Simulation summary

crystal; symmetry; case; measured; method; remark; E_surf [J/m2]
fcc Th; -; (110) facet, film thickness 7.0 Å; -; WC; doubtful: it includes the strain energy of another functional's geometry; 1.4
double perovskite Sr₂ZnWO₆; P2₁/c; (010) facet, film thickness 11.4 Å; -; DFT-PBEsol; doubtful: it includes the strain energy of another functional's geometry; 1.5
MnP-type PtSi; -; (001) facet, film thickness 12.0 Å; -; DFT-PBE; -; 1.4
delafossite LaCuO₂; R3̄m; (112̄0) facet, film thickness 7.6 Å; -; LAK; doubtful: it includes the strain energy of another functional's geometry; 0.9
PtSTe; P3m1; (11-20) surface, 9.6 Å film; -; RPBE; doubtful: it includes the strain energy of another functional's geometry; 0.6
Cr₂GaC MAX phase; P6₃/mmc; (101̄0) facet, film thickness 4.9 Å; -; DFT-PBEsol; -; 2.8
NaNCO; R3m; (11-20) surface, 8.6 Å film; -; DFT-r2SCAN; -; 0.3
rock-salt RbBr; Fm-3m; (110) surface, 14.9 Å film; -; DFT-r2SCAN; -; 0.2
Pd; -; (111) facet, film thickness 13.7 Å; Pd (fcc, Fm-3m): mean surface energy 2.1 J/m²; DFT-r2SCAN; doubtful: it includes the strain energy of another functional's geometry; 1.5
ordered Ta₀.₂₅Nb₀.₇₅N; P6̄m2; (112̄0) facet, film thickness 4.5 Å; -; SevenNet-l3i5 (machine-learned potential); -; 1.7
WCoAl; P3112; (0001) surface, 6.4 Å film; -; DFT-r2SCAN; doubtful: it includes the strain energy of another functional's geometry; 1.8
HgZn4Se4Te; Imm2; (100) surface, 8.4 Å film; -; DFT-PBE; -; 0.2
V2RuFe; P4/mmm; (110) surface, 6.2 Å film; -; SevenNet-l3i5 (machine-learned potential); -; 2.1
CoPtPdNi; P4mm; (110) surface, 3.8 Å film; -; PET-OMat-S (machine-learned potential); -; 1.9
Al1 As6 In5; Cm; (010) facet, film thickness 6.4 Å; -; RPBE; doubtful: it includes the strain energy of another functional's geometry; 0.4
CoCuSn2; P-3m1; (10-10) surface, 6.9 Å film; -; DFT-r2SCAN; -; 1.1
MgCd2S3; Pmn21; (100) surface, 4.1 Å film; -; WC; doubtful: it includes the strain energy of another functional's geometry; 0.5
anatase TiO₂; I4₁/amd; (110) facet, film thickness 4.0 Å; TiO2 (anatase, I41/amd): mean surface energy 0.7 J/m²; DFT-PBEsol; -; 1.6
ordered Sc₀.₅Al₀.₅N; P3m1; (112̄0) facet, film thickness 5.0 Å; -; DFT (LDA); doubtful: it includes the strain energy of another functional's geometry; 1.9
ordered Hf₀.₅Ti₀.₅O₂; Pc; (010) facet, film thickness 4.9 Å; -; DFT (LDA); -; 1.1
GaInO3; R-3; (0001) surface, 14.1 Å film; -; DFT (LDA); doubtful: it includes the strain energy of another functional's geometry; 1.4
Ni1 Ru1 Si2; P2₁; (001) facet, film thickness 4.6 Å; -; DFT-PBEsol; -; 2.1
Mg3P2; P-3m1; (11-20) surface, 6.2 Å film; -; DFT-PBEsol; -; 1.0
awaruite (Ni₃Fe); -; (111) facet, film thickness 8.2 Å; -; DFT (LDA); doubtful: it includes the strain energy of another functional's geometry; 2.6
high-temperature clinoenstatite (MgSiO3); C2/c; (001) surface, 4.9 Å film; -; PBE+D3; doubtful: it includes the strain energy of another functional's geometry; 1.3
TaGe2; Fddd; (001) surface, 4.4 Å film; -; DFT-PBEsol; -; 1.7
rhombohedral CdSnO₃; -; (0001) facet, film thickness 10.0 Å; -; DFT-PBEsol; -; 0.6
ordered SrHf₀.₅Zr₀.₅O₃; I4/m; (100) facet, film thickness 8.6 Å; -; MACE-MPA-0 (machine-learned potential); -; 1.1
Cu1 O1; P4₂/mmc; (101) facet, film thickness 12.6 Å; -; SevenNet-0 (machine-learned potential); -; 0.6
In3 P2 Sb1; Imm2; (010) facet, film thickness 6.4 Å; -; DFT-PBE; doubtful: it includes the strain energy of another functional's geometry; 0.6
CoCuAl2; P4/mmm; (110) surface, 12.2 Å film; -; DFT-r2SCAN; doubtful: it includes the strain energy of another functional's geometry; 1.8
ordered Sn₀.₅Ge₀.₅O₂; Cmmm; (010) facet, film thickness 6.6 Å; -; DFT-PBEsol; -; 1.0